Calculated properties

1. hexagonal Sr3Ca2Al5Sn (P-6m2): v2-sregTM D(E) averaged from about 0.4 eV below to about 0.4 eV above E_F 0.409 states/eV per atom
2. tetragonal Mg5Y(101) (P4/mmm), 10.0 Å thick film: r2SCAN surface energy per unit area 0.94 J/m2
3. NbTaSi3C5 (P3m1): r2SCAN D(E) averaged from about 0.4 eV below to about 0.4 eV above E_F 0.248 states/eV per atom
4. cubic InN, niobium substitutional on indium, sublattice concentration 1/16: r2SCAN a 5.008 Å, mean dopant-site bond length (CN = 4) 1.970 Å, volume change per atom 0.507 %
5. TaZn2Ga4 (I4/mmm), neutral Ta vacancy, 28-atom cell: r2SCAN D(E) averaged from about 0.4 eV below to about 0.4 eV above E_F 0.206 states/eV per atom
6. Al2BAs3 (I-4m2): LDA computed direct gap E_g,dir 0.832 eV
7. Pt3Pd2Zn4 (P-3m1), (11-20) surface, 8.5 Å film: HSE06 E_vac − E_F 4.82 eV
8. cubic Ni2SiO4 (Fd-3m), manganese substitutional on nickel, sublattice concentration 1/8: HSE06 energy of substitution -0.64 eV